DFT results

Compound; Space group; expt.; Theory; Result
CrV3O8; P-1; -; r2SCAN+U; "density 4.04 g/cm³; energy above competing phases 4 meV/atom"
SnGa2Fe; Pm; -; r2SCAN meta-GGA; "density 6.37 g/cm³; energy above competing phases 85 meV/atom; cohesive energy 3.40 eV/atom; states at Fermi level 0.27 per eV per atom"
Al2InBS6; P31; -; r2SCAN meta-GGA; "density 3.02 g/cm³; energy above competing phases 45 meV/atom; cohesive energy 4.25 eV/atom"
CuRhRaH6; C2/m; -; r2SCAN+rVV10; "density 5.98 g/cm³; energy above competing phases -6 meV/atom; cohesive energy 3.21 eV/atom"
CoCuSe2; Cm; -; r2SCAN meta-GGA; "density 5.70 g/cm³; energy above competing phases 79 meV/atom; cohesive energy 3.66 eV/atom; states at Fermi level 0.72 per eV per atom"
MnAlSi2; Cmc21; -; r2SCAN meta-GGA; "density 4.38 g/cm³; energy above competing phases 190 meV/atom; cohesive energy 4.09 eV/atom"
AlGdO2; P4/mmm; -; r2SCAN meta-GGA; "density 7.16 g/cm³; energy above competing phases 149 meV/atom; cohesive energy 6.27 eV/atom; states at Fermi level 0.18 per eV per atom"
Sn2Ge2Sb5; P-3m1; -; r2SCAN+rVV10; "density 6.15 g/cm³; energy above competing phases 24 meV/atom; cohesive energy 3.21 eV/atom; states at Fermi level 0.03 per eV per atom"
NbZrSe; P4/nmm; -; r2SCAN meta-GGA; "density 7.01 g/cm³; cohesive energy 5.83 eV/atom; states at Fermi level 0.577 per eV per atom"
NaFe3Zr2O9; P-3c1; -; r2SCAN meta-GGA; "density 4.98 g/cm³; energy above competing phases 26 meV/atom; cohesive energy 5.98 eV/atom"
CaLiP; Imm2; -; LAK; density 2.22 g/cm³
NbLi3O4; C2/m; -; r2SCAN meta-GGA; "density 3.44 g/cm³; energy above competing phases 14 meV/atom; cohesive energy 5.43 eV/atom"
RuNbO5; P4/nmm; -; r2SCAN+rVV10; "density 4.80 g/cm³; energy above competing phases 283 meV/atom; cohesive energy 5.68 eV/atom; states at Fermi level 0.44 per eV per atom"
K3CoSn4; Pmmn; -; r2SCAN meta-GGA; "density 3.80 g/cm³; energy above competing phases 123 meV/atom; cohesive energy 2.70 eV/atom"
PdSi3; Cmce; -; r2SCAN meta-GGA; "density 5.25 g/cm³; energy above competing phases 315 meV/atom; cohesive energy 4.47 eV/atom; states at Fermi level 0.28 per eV per atom"
Ta2TiO6; C2/m; -; r2SCAN+U; "density 8.10 g/cm³; energy above competing phases 35 meV/atom"
AgSbS2; Fd-3m; AgSbS2 (miargyrite, C2/c): density = 5.29 g/cm³ (X-ray density from unit cell); r2SCAN meta-GGA; "density 5.72 g/cm³; energy above competing phases 70 meV/atom; cohesive energy 3.02 eV/atom"
Nb3GaN6; P-3m1; -; r2SCAN meta-GGA; "density 6.04 g/cm³; energy above competing phases 141 meV/atom; cohesive energy 5.94 eV/atom"
Tm2GeTe4; P4122; -; r2SCAN+rVV10; "density 6.95 g/cm³; energy above competing phases 60 meV/atom"
GaNb6C4; Cmcm; -; r2SCAN meta-GGA; "density 7.85 g/cm³; energy above competing phases 17 meV/atom; cohesive energy 7.18 eV/atom; states at Fermi level 0.35 per eV per atom"
ZnAlGeN3; Pna21; -; r2SCAN meta-GGA; "density 5.20 g/cm³; energy above competing phases 4 meV/atom; cohesive energy 4.65 eV/atom"
ScVWO7; R-3m; -; r2SCAN+rVV10; "density 4.52 g/cm³; energy above competing phases 94 meV/atom; cohesive energy 6.50 eV/atom"
FeCoRhSbAs4; Cmc21; -; r2SCAN+rVV10; "density 7.79 g/cm³; energy above competing phases 123 meV/atom; cohesive energy 4.09 eV/atom; states at Fermi level 0.35 per eV per atom"
Ni2Co3Fe; P-62m; -; r2SCAN meta-GGA; "density 8.98 g/cm³; energy above competing phases 76 meV/atom; cohesive energy 4.71 eV/atom; states at Fermi level 0.79 per eV per atom"